ZrPtSi in Pnma (+1% uniaxial strain along [001]) was studied in DFT (r2SCAN), where its distance from platinum to the furthest atom in its first coordination sphere equals 2.555 Å and its strain averaged over the two transverse directions equals -0.280 %.
Within DFT (r2SCAN), MoPt in Pmma is found to have a distance from platinum to the furthest atom in its first coordination sphere of 2.832 Å.